Calculated properties

compound	space group	case	measured	functional	result
α-MoSi2	I4/mmm	-	a = 3.2, c = 7.86 Å (C11b), density 6.2 g/cm³ (ceramic, true density)	DFT-PBE	unit-cell parameter a 3.219 Å; c 7.880 Å; crystal density 6.185 g/cc; mean distance to the closest neighbouring atom 2.607 Å; smallest interatomic separation 2.600 Å
CZr	-	(001) film, film thickness ~9 Å	-	DFT-PBEsol	unit-cell parameter a 3.300 Å; mean distance to the closest neighbouring atom 2.282 Å; vertical distance between the top and bottom atoms 6.973 Å